DFT results

CCCH2CHC(O)O on the (100) surface of iridium
functional: rev-vdW-DF2
net Bader charge of the adsorbate: -1.11 e
ΔΦ upon adsorption (1 adsorbate per 1.19 nm²): -0.58 eV
harmonic ν_max of the adsorbate: 3053 cm-1

silanol-terminated SiO2 (α-cristobalite, (101) face) with 4.9 single ≡Si–OH sites per nm², C atom (in C2H6ClO3Si; bonded to 3 H and O) of the adsorbed product of the step O-SiMe2Cl* + O3 → O-SiMeCl(OOOMe)* (earlier: SiMe2Cl2 binds at O-H and loses Cl as HCl), adsorbed at an areal density of 0.61/nm²
functional: r2SCAN ΔSCF on r2SCAN+rVV10 geometries
remark: not checked against measurements; the product may have lower forms
core-level C 1s binding-energy shift (relative to C bonded to 3 H and Si in gaseous SiMe2Cl2): 1.77 eV
initial-state part of the C 1s shift (relative to C bonded to 3 H and Si in gaseous SiMe2Cl2): 2.00 eV
final-state (screening) part of the C 1s shift (relative to C bonded to 3 H and Si in gaseous SiMe2Cl2): -0.23 eV